Calculated properties

[B3LYP] tetragonal Pb₄SnSSe₄ (space group I4mm, no. 107): calculated direct gap Eg,dir = 0.902 eV